DFT results

bare W(110) versus amorphous Si3N4 with 4.3 NH2 and 4.3 NH per nm², initial uptake of HfCl4 after the inhibitor iodoethane (100 Pa; a layer with a one-molecule gap in each cell wherever it stays), precursor at 10 Pa | transition-state theory on rev-vdW-DF2//r2SCAN+rVV10 (no better than guessing on published processes) (remark: this method missed its lab check on sticking probabilities; first steps on ideal surfaces, not a film's selectivity; one patch of a glass that a learned potential made; the slab has a lower form; this approach missed its lab check on selectivity; uptake on Si3N4 may be too high; uptake on W(110) may be too high) | log10 of the uptake selectivity for W(110) over Si3N4 (ratio of rates) at 150 °C: 0.0 | log10 of the uptake selectivity for W(110) over Si3N4 (ratio of rates) at 250 °C: -0.2